r2SCAN+rVV10 with HSE06 band edges run on Pt(111) on NaTaO3(120) (orthorhombic perovskite structure) finished: Φ_Bn = 1.18 eV
r2SCAN+rVV10 with HSE06 band edges run on β-W(110)/Ca3SnO(110) interface (remark: this method failed a lab check: a barrier's change between two metals on one substrate) finished: Φ_Bn = 0.343 eV, Φ_Bp = -0.102 eV
r2SCAN+rVV10 with HSE06 band edges run on Hf3AlN(001)/tetragonal BaTiO3(110) interface (remark: this method failed a lab check: a barrier's change between two metals on one substrate) finished: Φ_Bn = -0.0137 eV, Φ_Bp = 3.30 eV
r2SCAN+rVV10 with HSE06 band edges run on 1L PtSe2 supported on NbSe2 (remark: this method failed a lab check: a barrier's change between two contacts, against spectra) finished: Φ_Bn = 1.31 eV, Φ_Bp = 0.434 eV
r2SCAN+rVV10 with HSE06 band edges run on Fm-3m NiSi2(111) on Fm-3m CaF2(111), fit 3 (remark: this method failed a lab check: a barrier's change between two metals on one substrate) finished: Φ_Bn = 2.81 eV, Φ_Bp = 6.68 eV
r2SCAN+rVV10 with HSE06 band edges run on Ta2Se3(10-1)/Ba2ZnN2(101) interface (remark: this method failed a lab check: a barrier's change between two metals on one substrate) finished: Φ_Bn = 0.809 eV, Φ_Bp = 0.375 eV
r2SCAN+rVV10 with HSE06 band edges run on Y3Ge5(001)/tetragonal BaTiO3(100) interface (remark: this method failed a lab check: a barrier's change between two metals on one substrate) finished: Φ_Bn = 0.227 eV, Φ_Bp = 3.06 eV
r2SCAN+rVV10 with HSE06 band edges run on HfTe3(001)/FeS2(100) interface (remark: this method failed a lab check: a barrier's change between two metals on one substrate) finished: Φ_Bn = 0.925 eV, Φ_Bp = 1.31 eV
r2SCAN+rVV10 with HSE06 band edges run on Hf(10-11)/Sr3As4(110) interface (remark: this method failed a lab check: a barrier's change between two metals on one substrate) finished: Φ_Bn = 0.139 eV, Φ_Bp = 0.991 eV
r2SCAN+rVV10 with HSE06 band edges run on ScPt3(110)/In2Se3(10-10) interface (remark: this method failed a lab check: a barrier's change between two metals on one substrate) finished: Φ_Bn = 0.389 eV, Φ_Bp = 1.48 eV
r2SCAN+rVV10 with HSE06 band edges run on Sr(10-11)/AlInP2(100) [zincblende (110)] interface (remark: this method failed a lab check: a barrier's change between two metals on one substrate) finished: Φ_Bn = 1.40 eV, Φ_Bp = 0.791 eV
r2SCAN+rVV10 with HSE06 band edges run on HfRu(100)/ScPtSb(100) interface, fit 3 (remark: this method failed a lab check: a barrier's change between two metals on one substrate) finished: Φ_Bn = 0.830 eV, Φ_Bp = -0.0531 eV
r2SCAN with hybrid band edges run on a-La0.9Hf0.1O1.55 in contact with 4H-SiC (remark: a learned potential made the glass; this method failed a lab check: barrier for electrons) finished: conduction-edge offset (La0.9Hf0.1O1.55 minus 4H-SiC) = 0.133 eV
r2SCAN+rVV10 with HSE06 band edges run on Ag(110)/Ca3SiO(100) interface (remark: this method failed a lab check: a barrier's change between two metals on one substrate) finished: Φ_Bn = 0.705 eV, Φ_Bp = -0.152 eV
r2SCAN+rVV10 with HSE06 band edges run on Nb5Se4(110)/cubic ZrO2(110) interface (remark: this method failed a lab check: a barrier's change between two metals on one substrate) finished: Φ_Bn = 1.12 eV, Φ_Bp = 3.88 eV
r2SCAN+rVV10 with HSE06 band edges run on hexagonal NbN(10-10)/IrP3(100) interface (remark: this method failed a lab check: a barrier's change between two metals on one substrate) finished: Φ_Bn = 0.607 eV, Φ_Bp = 0.0886 eV
r2SCAN+rVV10 with HSE06 band edges run on Os(0001) on InTaO4(010) (wolframite structure) finished: Φ_Bn = 1.73 eV
r2SCAN+rVV10 with HSE06 band edges run on Cu(111)/ZnSiO3(100) interface (remark: this method failed a lab check: a barrier's change between two metals on one substrate) finished: Φ_Bn = 2.23 eV, Φ_Bp = 3.32 eV
r2SCAN+rVV10 with HSE06 band edges run on ZrMo2(110)/In4Te3(010) interface (remark: this method failed a lab check: a barrier's change between two metals on one substrate) finished: Φ_Bn = 0.560 eV, Φ_Bp = -0.0931 eV
r2SCAN+rVV10 with HSE06 band edges run on 1L GeS supported on Td-MoTe2 (remark: this method failed a lab check: a barrier's change between two contacts, against spectra) finished: Φ_Bn = 1.64 eV, Φ_Bp = 0.760 eV
r2SCAN with HSE06 band edges run on Ti2AlC contact to InAlP2(110) (remark: this method failed a lab check: a barrier's change between two contacts on one III–V crystal; this method failed a lab check: a barrier's change between two nitrides or other such compounds on Si or Ge) finished: Φ_Bn = 0.936 eV, Φ_Bp = 1.30 eV
r2SCAN+rVV10 with HSE06 band edges run on Pt(100)/CeO2(111) interface (remark: this method failed a lab check: a barrier's change between two metals on one substrate) finished: Φ_Bn = 0.785 eV, Φ_Bp = 2.69 eV
r2SCAN with HSE06 band edges run on TiN contact to Cd2SeTe(110) (remark: this method failed a lab check: a barrier's change between two contacts on one III–V crystal; this method failed a lab check: a barrier's change between two nitrides or other such compounds on Si or Ge) finished: Φ_Bn = -0.0927 eV, Φ_Bp = 1.19 eV
r2SCAN+rVV10 with HSE06 band edges run on YSe(100)/InAs(100) interface (remark: this method failed a lab check: a barrier's change between two metals on one substrate) finished: Φ_Bn = -0.530 eV, Φ_Bp = 0.821 eV
r2SCAN+rVV10 with HSE06 band edges run on R-3m PdCoO2(01-12) on P63/mmc LiO(0001) (remark: this method failed a lab check: a barrier's change between two metals on one substrate) finished: Φ_Bn = 3.28 eV, Φ_Bp = 1.08 eV
r2SCAN+rVV10 with HSE06 band edges run on Nb(110)/MgMoO4(110) interface (remark: this method failed a lab check: a barrier's change between two metals on one substrate) finished: Φ_Bn = 0.956 eV, Φ_Bp = 4.16 eV
r2SCAN with HSE06 band edges run on Li on InP(110) (remark: this method failed a lab check: a barrier's change between two contacts on one III–V crystal; this method failed a lab check: a barrier's change between two nitrides or other such compounds on Si or Ge) finished: Φ_Bn = -0.727 eV, Φ_Bp = 2.06 eV
r2SCAN with HSE06 band edges run on Zr5Si3 contact to InGaP2(001) (remark: this method failed a lab check: a barrier's change between two contacts on one III–V crystal; this method failed a lab check: a barrier's change between two nitrides or other such compounds on Si or Ge) finished: Φ_Bn = 0.791 eV, Φ_Bp = 0.942 eV
r2SCAN+rVV10 with HSE06 band edges run on interface between Cu(001) and Mg-terminated KMgF3(001) finished: Φ_Bn = 4.52 eV
r2SCAN+rVV10 with HSE06 band edges run on R-3m PdCoO2(01-12) on P4mm BaTiO3(110) (remark: this method failed a lab check: a barrier's change between two metals on one substrate) finished: Φ_Bn = 0.201 eV, Φ_Bp = 3.08 eV
r2SCAN+rVV10 with HSE06 band edges run on TiN(100)/BaZrN2(001) interface, fit 2 (remark: this method failed a lab check: a barrier's change between two metals on one substrate) finished: Φ_Bn = 1.15 eV, Φ_Bp = 0.838 eV
r2SCAN+rVV10 with HSE06 band edges run on LaCu2(10-10)/InP(110) interface (remark: this method failed a lab check: a barrier's change between two metals on one substrate) finished: Φ_Bn = 0.403 eV, Φ_Bp = 0.978 eV